* monoclinic ordered PtNiGe$_{0.5}$Si$_{1.5}$ (space group Pm, No. 6): DFT (PBEsol) formation energy -0.60 eV per atom
* trigonal Al-Ta-Co compound AlTa$_3$Co$_8$ (space group P3m1, No. 156): DFT (PBE) (remark: doubtful: it includes the strain energy of another functional's geometry) formation energy -0.19 eV per atom
* YScGa6N8 (space group C2/m): DFT (PBEsol) formation energy -0.52 eV per atom
* trigonal BiGa$_4$AlN$_6$ (bismuth gallium aluminum nitride) (space group P3m1, No. 156): PET-MAD-S 1.6 (machine-learned potential) formation energy -0.49 eV per atom
* triclinic silicon dioxide (space group P1, No. 1): SevenNet-0+D3(BJ) (machine-learned potential) formation energy -2.80 eV per atom [measured: SiO2 (alpha, P3121): formation enthalpy -910.94 kJ/mol (298 K)]
* cuprous chloride, sheet: DFT (PBE) formation energy -0.39 eV per atom
* trigonal ordered Hg$_{0.5}$Zn$_{0.5}$S$_{0.5}$Se$_{0.5}$ (space group P3m1, No. 156): AM05 (remark: doubtful: it includes the strain energy of another functional's geometry) formation energy -0.40 eV per atom
* cubic LiHgCl$_3$ (lithium mercury chloride) (space group Pm$\bar{3}$m, No. 221): TPSS (remark: doubtful: it includes the strain energy of another functional's geometry) formation energy -0.77 eV per atom
* orthorhombic ordered In$_{0.5}$Al$_{0.5}$P$_{0.5}$Sb$_{0.5}$ (space group Pmm2, No. 25): DFT (PBE) formation energy -0.23 eV per atom
* cubic Pd$_6$MnO$_8$ (palladium manganese oxide) (space group Fm$\bar{3}$m, No. 225): DFT-LDA (remark: doubtful: it includes the strain energy of another functional's geometry) formation energy -0.52 eV per atom
* trigonal InGaAlSb$_3$ (indium gallium aluminum antimonide) (space group P3m1, No. 156): AM05 formation energy -0.09 eV per atom
* monoclinic Ge2 Mo1 Si4 W2 (space group Cm, No. 8): rev-vdW-DF2 (remark: doubtful: it includes the strain energy of another functional's geometry) formation energy -0.15 eV per atom